## Ag4 Mg1 Zn5 in P4/mmm, no. 123
DFT-r2SCAN results
ε2 at 3 eV excluding the intraband (Drude) term: 8.8
ε2 at 5 eV excluding the intraband (Drude) term: 2.6

## La1 Mg1 Y4 in P4/mmm, no. 123
DFT-r2SCAN results
ε2 at 0.5 eV excluding the intraband (Drude) term: 37
ε2 at 0.75 eV excluding the intraband (Drude) term: 30
ε2 at 1 eV excluding the intraband (Drude) term: 31
ε2 at 1.25 eV excluding the intraband (Drude) term: 30
ε2 at 1.5 eV excluding the intraband (Drude) term: 21
ε2 at 2 eV excluding the intraband (Drude) term: 17

## Ir1 Sc1 Sn2 in Cmcm, no. 63
DFT-r2SCAN results
ε2 at 3 eV excluding the intraband (Drude) term: 17
ε2 at 5 eV excluding the intraband (Drude) term: 11

## Au2 Ca7 Pd2 in Imm2, no. 44
DFT-r2SCAN results
ε2 at 3 eV excluding the intraband (Drude) term: 4.6
ε2 at 5 eV excluding the intraband (Drude) term: 3.9

## Ni3 P2 in C2/m, no. 12
DFT-r2SCAN results
ε2 at 0.5 eV excluding the intraband (Drude) term: 44
ε2 at 0.75 eV excluding the intraband (Drude) term: 39
ε2 at 1 eV excluding the intraband (Drude) term: 34
ε2 at 1.25 eV excluding the intraband (Drude) term: 30
ε2 at 1.5 eV excluding the intraband (Drude) term: 21
ε2 at 2 eV excluding the intraband (Drude) term: 14

## As1 Au5 in Amm2, no. 38
DFT-r2SCAN results
ε2 at 0.5 eV excluding the intraband (Drude) term: 73
ε2 at 0.75 eV excluding the intraband (Drude) term: 66
ε2 at 1 eV excluding the intraband (Drude) term: 56
ε2 at 1.25 eV excluding the intraband (Drude) term: 45
ε2 at 1.5 eV excluding the intraband (Drude) term: 35
ε2 at 2 eV excluding the intraband (Drude) term: 18

## Al1 Ir1 Si1 in Amm2, no. 38
DFT-r2SCAN results
ε2 at 0.5 eV excluding the intraband (Drude) term: 17
ε2 at 0.75 eV excluding the intraband (Drude) term: 20
ε2 at 1 eV excluding the intraband (Drude) term: 16
ε2 at 1.25 eV excluding the intraband (Drude) term: 14
ε2 at 1.5 eV excluding the intraband (Drude) term: 15
ε2 at 2 eV excluding the intraband (Drude) term: 15

## DyIr2B2 in Fddd
DFT-r2SCAN results
ε2 at 3 eV excluding the intraband (Drude) term: 13
ε2 at 5 eV excluding the intraband (Drude) term: 8.3

## Dy3 Ni6 Si2 in Im-3m, no. 229
DFT-r2SCAN results
ε2 at 0.5 eV excluding the intraband (Drude) term: 86
ε2 at 0.75 eV excluding the intraband (Drude) term: 60
ε2 at 1 eV excluding the intraband (Drude) term: 28
ε2 at 1.25 eV excluding the intraband (Drude) term: 23
ε2 at 1.5 eV excluding the intraband (Drude) term: 36
ε2 at 2 eV excluding the intraband (Drude) term: 27

## Pt2 Zn2 Zr1 in P2_1/m, no. 11
DFT-r2SCAN results
ε2 at 3 eV excluding the intraband (Drude) term: 15
ε2 at 5 eV excluding the intraband (Drude) term: 12

## C1 Ru1 Sc2 Zn1 in P4/mmm, no. 123
DFT-r2SCAN results
ε2 at 3 eV excluding the intraband (Drude) term: 12
ε2 at 5 eV excluding the intraband (Drude) term: 8.4

## Au4 In1 La2 Zn3 in P-4m2, no. 115
DFT-r2SCAN results
ε2 at 3 eV excluding the intraband (Drude) term: 7.8
ε2 at 5 eV excluding the intraband (Drude) term: 7.8

## Au1 Pt1 Zr4 in P4/mcc, no. 124
DFT-r2SCAN results
ε2 at 0.5 eV excluding the intraband (Drude) term: 140
ε2 at 0.75 eV excluding the intraband (Drude) term: 74
ε2 at 1 eV excluding the intraband (Drude) term: 52
ε2 at 1.25 eV excluding the intraband (Drude) term: 38
ε2 at 1.5 eV excluding the intraband (Drude) term: 30
ε2 at 2 eV excluding the intraband (Drude) term: 19

## C2 Ge1 In1 Ta4 in P-6m2, no. 187
DFT-r2SCAN results
ε2 at 3 eV excluding the intraband (Drude) term: 16
ε2 at 5 eV excluding the intraband (Drude) term: 11

## Ca1 Ga3 Zn4 in P4/mmm, no. 123
DFT-r2SCAN results
ε2 at 0.5 eV excluding the intraband (Drude) term: 67
ε2 at 0.75 eV excluding the intraband (Drude) term: 41
ε2 at 1 eV excluding the intraband (Drude) term: 30
ε2 at 1.25 eV excluding the intraband (Drude) term: 24
ε2 at 1.5 eV excluding the intraband (Drude) term: 14
ε2 at 2 eV excluding the intraband (Drude) term: 12

## Al1 Ga1 Ir1 Rh1 in F-43m, no. 216
DFT-r2SCAN results
ε2 at 3 eV excluding the intraband (Drude) term: 13
ε2 at 5 eV excluding the intraband (Drude) term: 5.5